Calculated properties

formula; symmetry; system; method; remark; calculated E_gap [eV]
ZnSiN2; R3m; +1.5% biaxial strain in the (0001) plane; PBE0@PBE; -; 2.59
GeBi3SbTe7; P3m1; -; HSE03; doubtful: the step to a band edge, which was taken from another method's bands, may not hold here; 0.53
MoTe4Br; -; nanosheet, +1% uniaxial strain in its plane, at right angles to a shortest lattice vector; PBE; -; 0.98
ruthenium cobalt palladium silicide (RuCoPd2Si8); P4mm, tetragonal; -; PBEsol; -; 0.00